orthorhombic InGa3Al2N6 (C222) (-3% biaxial strain parallel to (001), zero out-of-plane strain) was studied in Hartree-Fock, where its calculated smallest direct gap equals 10.97 eV.
Within vdW-DF2, orthorhombic CrIn2Se2S2 (Imma) (↑↓↑↓ spin stacking of (110) planes) is found to have an electronic DOS in a window of about ±0.4 eV centered on the Fermi energy of 0.378 states/eV per atom and a maximum spin magnetic moment on a single atom of 3.116 μB.
Within r2SCAN, orthorhombic TaNb2N3 (Immm) (under an applied pressure of 3 GPa) is found to have an electronic DOS in a window of about ±0.2 eV centered on the Fermi energy of 0.439 states/eV per atom.
Within SevenNet-0 (machine-learned potential), cubic V4N (Pm-3m) (remark: without LO-TO splitting) is found to have an ω_max(Γ) of 529 cm-1.
orthorhombic NbCo2B4 (Immm) was studied in HISS, where its electronic DOS in a window of about ±0.2 eV centered on the Fermi energy equals 0.182 states/eV per atom.
orthorhombic WMo3S6Se2 (Imm2) (under an applied pressure of 0.5 GPa) was studied in r2SCAN+D3(BJ), where its harmonic mean of the directional hole effective masses equals 0.738 m0.
Within PBEsol, Y3PdLi2 (P4/mmm) is found to have an atomic volume of 23.3 Å3/atom.
rhombohedral Bi2LaInO6 (R3) was studied in DD-RSH-CAM, where its calculated band-gap energy equals 4.79 eV.